First-principles data

Task: estimate the PBEsol on HSE06 geometries result for an O vacancy in cubic yttrium oxide (charge -1, spin 1/2, about C1 symmetry, nucleus: Y with 5 O at 2.23 to 2.33 Å, 3.55 Å from the atom with the most spin) (remark: hardly checked against measurements for such a metal; the orbital term is left out, and may be large; the isotropic part lacks core polarization).
Answer: isotropic hyperfine constant a of yttrium-89 7.42 MHz and axial component b of the ⁸⁹Y hyperfine tensor (where A∥ = a + 2b) 0.90 MHz